a-SiO2 with 4.1 F atoms/nm², etch step (*O)SiF3 + HF(g) + HF(g) → *OH + HF(g) + SiF4(g) (HF breaking the last Si-O back bond, with a second HF as the proton's relay; once the site has reacted with 2 HF), scission of the 1.60 Å bond at the Si with starting bonds Si-F 1.56, 1.57, 1.57 Å and Si-O 1.60 Å, in-plane cell area 1.45 nm² by RPBE//r2SCAN+rVV10 (remark: r2SCAN+rVV10 missed its lab check on barriers; one patch of a glass that a learned potential made; one site of one small amorphous model; the surface is metastable, as it has a lower form) => energy barrier from the adsorbed reactants to the transition state 2.04 eV, transition state energy E_TS referenced to the free reactants 1.41 eV, E_a,rev (from adsorbed products) 1.28 eV
Ge(111), with one H on each top Ge atom, etch step (*Ge)SiI3 → *GeI + SiI2(g) (SiI2 leaving), 1.25 nm² cell by HSE06-D3(BJ)//r2SCAN+rVV10 (remark: r2SCAN+rVV10 missed its lab check on barriers) => E_a 1.48 eV, E_a,rev (from adsorbed products) 0.37 eV, overall energy barrier (largest increase from any state to a subsequent one, including desorption) 2.08 eV